{"compound": "dried amorphous SiO2, with strained, exposed Si and 1.4 free OH per nm²", "system": "Si atom (bonded to 3 C and N) of intact adsorbed trimethyl(pyrrolidino)silane, coverage 0.69 per nm²", "method": "PBEsol ΔSCF on r2SCAN+rVV10 geometries", "remark": "not checked against measurements; one small patch, and a learned potential made the glass; the surface is metastable, as it has a lower form", "core-level Si 2p3/2 binding-energy shift (relative to Si bonded to N and 3 C in gaseous SiMe3(NC4H8)) [eV]": 1.47}